Calculated properties

crystal	symmetry	method	net magnetization [μB per atom]
CaFeRuGe2	I-4m2	r2SCAN	0.51